Li2Al2SSe3 (space group C2, #5); DFT (r2SCAN); average of the 4 shortest interatomic distances from the Li site: 2.530 Å
Li2B2STe2Se (space group C2, #5); DFT (r2SCAN); average of the 4 shortest interatomic distances from the Li site: 2.649 Å
Li2Ga2Se3Te (space group C2); hybrid DFT (HSE06); average of the 4 shortest interatomic distances from the Li site: 2.606 Å
Li2ZnSnSeTe3 (space group Cm); DFT (r2SCAN); average of the 4 shortest interatomic distances from the Li site: 2.684 Å
Pd3LiAg2O6 (space group P2/m, #10); DFT (r2SCAN); average of the 4 shortest interatomic distances from the Li site: 1.992 Å
CaLi2SiSTe3 (space group Cm, #8); DFT (r2SCAN); average of the 4 shortest interatomic distances from the Li site: 2.690 Å
Li2CdGeSe2Te2 (space group C2, #5); DFT (PBEsol); average of the 4 shortest interatomic distances from the Li site: 2.596 Å
LiVO3 (lithium metavanadate) (space group Cm, #8); DFT (PBEsol); average of the 4 shortest interatomic distances from the Li site: 1.943 Å
LiAl2S3I (space group Cm); DFT (r2SCAN); average of the 4 shortest interatomic distances from the Li site: 2.536 Å